Simulation summary

Al3NPAs [Imm2, no. 44]
functional: PBEsol
calculated largest E_g near the Fermi energy: 0.413 eV
calculated gap between the highest occupied and lowest unoccupied levels: 0.413 eV

zincblende carborundum, P at the Si position, 1 in 27
functional: HSE03
calculated largest E_g near the Fermi energy: 1.957 eV
calculated gap between the highest occupied and lowest unoccupied levels: 0.000 eV
observed: undoped SiC (β, sphalerite, F-43m): band gap = 2.3 eV (298 K)

ordered Sn0.75Si0.25C [P-43m, no. 215], P at the C position, 1 in 16
functional: PBEsol
calculated largest E_g near the Fermi energy: 1.170 eV
calculated gap between the highest occupied and lowest unoccupied levels: 0.000 eV

HgZn3Cd8S2Se10 [P1, no. 1], Sb at the Se position (site 4 of 10), 1 in 10
functional: RPBE
calculated largest E_g near the Fermi energy: 0.416 eV
calculated gap between the highest occupied and lowest unoccupied levels: 0.000 eV

GaB4N3P2 [R3m, no. 160], Al at the Ga position, 1 in 4
functional: GFN1-xTB (tight binding)
calculated largest E_g near the Fermi energy: 0.786 eV
calculated gap between the highest occupied and lowest unoccupied levels: 0.786 eV

MoWS3Se [P3m1, no. 156], P at the S position (site 3 of 3), 8.33% P
functional: GFN1-xTB (tight binding)
calculated largest E_g near the Fermi energy: 0.437 eV
calculated gap between the highest occupied and lowest unoccupied levels: 0.000 eV

2H-stannic sulfide [P-3m1, no. 164], Sb at the Sn position, 1 in 9
functional: HSE06+D3(BJ)
remark: doubtful
calculated largest E_g near the Fermi energy: 0.367 eV
total spin moment per cell: 1 Bohr magnetons
observed: undoped SnS2 (P-3m1): band gap = 2.17 eV

ordered Al0.5In0.5N [P3m1, no. 156], C at the N position (site 2 of 6), 1 in 24
functional: PBE+D3(BJ)
calculated largest E_g near the Fermi energy: 0.732 eV
calculated gap between the highest occupied and lowest unoccupied levels: 0.000 eV
observed: Al0.5In0.5N (alloy, wurtzite, P63mc): optical gap = 2.56 eV (film, sputtered on sapphire, degenerate n-type 10^20-10^21 cm-3, Burstein-Moss shifted)